PBE0-D3(BJ)//ωB97X-D3(BJ) gives the electron-induced dipolar dissociation of gaseous SO(OH)2 into O⁻ and S(OH)2⁺ (parent molecule: sulfurous acid) (remark: not checked against measurements) a thermodynamic threshold (T = 0 K) of 12.24 eV.
PBE0-D3(BJ)//ωB97X-D3(BJ) predicts that the gas-phase dissociative ionization e⁻ + Ru(PhEt)(cod) → Ru(cod) + PhEt⁺ + 2 e⁻ (PhEt: ethylbenzene, cod: 1,5-cyclooctadiene) (remark: not checked against measurements) has a thermodynamic threshold (T = 0 K) of 11.01 eV.
PBE0-D3(BJ)//ωB97X-D3(BJ) predicts that the electron-induced dipolar dissociation of gaseous ZrF4(OH2) into F⁻ and ZrF3(OH2)⁺ (remark: not checked against measurements) has a thermodynamic threshold (T = 0 K) of 9.61 eV.
r2SCAN-D4//ωB97X-D3(BJ) predicts that the gas-phase dissociative electron attachment e⁻ + GeH2(iBu) → GeH2 + iBu⁻ (remark: not checked against measurements) has a thermodynamic threshold (T = 0 K) of 2.17 eV.
B2GP-PLYP-D3(BJ)//ωB97X-D3(BJ) predicts that the gas-phase ion-pair formation e⁻ + Mo(OH)3 → Mo(OH)2⁺ + OH⁻ + e⁻ (remark: not checked against measurements) has a thermodynamic threshold (T = 0 K) of 9.69 eV.
PBE0-D3(BJ)//ωB97X-D3(BJ) predicts that the gas-phase dissociative electron attachment e⁻ + MoCp2Cl → MoCpCl + Cp⁻ (remark: not checked against measurements) has a thermodynamic threshold (T = 0 K) of 1.76 eV.
CCSD(T)//ωB97X-D3(BJ) predicts that the gas-phase dissociative ionization e⁻ + Ru(Me-amd) → Ru⁺ + Me-amd + 2 e⁻ (Me-amd: N,N'-dimethylacetamidinato) (remark: not checked against measurements; a ground state's spin is unsure; an atom's spin-orbit lowering may be too small) has a thermodynamic threshold (T = 0 K) of 10.11 eV.
ωB97M-V//ωB97X-D3(BJ) gives the gas-phase dissociative electron attachment e⁻ + TiCp(OMe)3 → TiCp(OMe)2 + OCH3⁻ (remark: not checked against measurements) a thermodynamic threshold (T = 0 K) of 1.89 eV.
r2SCAN-D4//ωB97X-D3(BJ) predicts that the gas-phase ion-pair formation e⁻ + CuCp(NH3) → Cu(NH3)⁺ + Cp⁻ + e⁻ (remark: not checked against measurements) has a thermodynamic threshold (T = 0 K) of 7.55 eV.
PBE0-D3(BJ)//ωB97X-D3(BJ) predicts that the gas-phase dissociative electron attachment e⁻ + GeH3(NHMe) → GeH3⁻ + NHMe (remark: not checked against measurements) has a thermodynamic threshold (T = 0 K) of 1.55 eV.
CCSD(T)//ωB97X-D3(BJ) gives the gas-phase dissociative ionization e⁻ + SiMe2I → SiMeI⁺ + CH3 + 2 e⁻ (remark: not checked against measurements) a thermodynamic threshold (T = 0 K) of 10.67 eV.
PBE0-D3(BJ)//ωB97X-D3(BJ) predicts that the gas-phase dissociative ionization e⁻ + NbO(OMe)2 → Nb(OMe)2 + O⁺ + 2 e⁻ (remark: not checked against measurements) has a thermodynamic threshold (T = 0 K) of 20.80 eV.
r2SCAN-D4//ωB97X-D3(BJ) gives CH3⁻ formation from CH3CHF2 by gas-phase DEA with loss of neutral CHF2 (parent molecule: 1,1-difluoroethane) (remark: not checked against measurements) a thermodynamic threshold (T = 0 K) of 3.89 eV.
ωB97M-V//ωB97X-D3(BJ) gives the gas-phase dissociative ionization e⁻ + MnH(CO)4 → MnH(CO)3 + CO⁺ + 2 e⁻ (remark: not checked against measurements; the double hybrid and the other functionals disagree; a ground state's spin is unsure) a thermodynamic threshold (T = 0 K) of 15.55 eV.
r2SCAN-D4//ωB97X-D3(BJ) predicts that the gas-phase ion-pair formation e⁻ + Ge(iPr)Cl3 → Ge(iPr)Cl2⁺ + Cl⁻ + e⁻ (remark: not checked against measurements) has a thermodynamic threshold (T = 0 K) of 7.86 eV.
r2SCAN-D4//ωB97X-D3(BJ) gives the gas-phase dissociative ionization e⁻ + WPhCl5 → WCl5⁺ + Ph + 2 e⁻ (remark: not checked against measurements) a thermodynamic threshold (T = 0 K) of 9.85 eV.